Calculated properties

amorphous In-Ga-Zn oxide (In:Ga:Zn = 1:3:2), O atom (bonded to 1 In, 2 Ga and 1 Zn; 2.96 Å from the defect) at an O vacancy holding one H (charge +1; as H on metal; the missing O was bonded to 2 In and 1 Ga; nearest metals Ga at 1.8 Å, In at 2.1 Å, In at 2.2 Å, Ga at 3.1 Å and Ga at 3.2 Å) | LAK on r2SCAN geometries (remark: such values missed their lab check; a learned potential made the glass) | ¹⁷O C_Q: -1.37 MHz
pair of neutral Rb and In atoms in vacuum, lowest-energy electronic state found | scalar-relativistic r2SCAN | highest occupied molecular orbital (HOMO) energy at r = 2.2 Å: -2.76 eV | highest occupied molecular orbital (HOMO) energy at r = 2.4 Å: -2.66 eV | highest occupied molecular orbital (HOMO) energy at r = 2.6 Å: -2.57 eV | highest occupied molecular orbital (HOMO) energy at r = 2.8 Å: -2.48 eV | highest occupied molecular orbital (HOMO) energy at r = 3 Å: -2.74 eV
unsupported (100) nanosheet comprising 6 cationic layers of orthorhombic Pbcn-HfO2, orientation referred to a 4.9 Å × 5.7 Å × 5.2 Å cell, in-plane strain εxx = εyy = +1.5%, uncovered faces | HSE06 on r2SCAN+rVV10 geometries (remark: not checked against measurements) | specific surface energy (mean of both faces, relative to the equally strained crystal): 1.80 J/m² | total energy referenced to the zero-strain bulk monoclinic phase (space group P21/c): 644.6 meV per cation | energy of the corresponding bulk at the same strain with respect to unstrained monoclinic (P21/c) bulk: 71.8 meV per cation | absolute electrostatic potential energy difference between the vacuum regions on either side of the slab: 0.00 eV
atomic H adsorbed on Co/Si-terminated CoSi(100) precovered with 3.8 CO per nm², lateral cell area: 1.56 nm² | RPBE//rev-vdW-DF2 (remark: the same calculation in rev-vdW-DF2 missed its lab check on clean surfaces) | reaction energy of formation from gaseous H2: -0.05 eV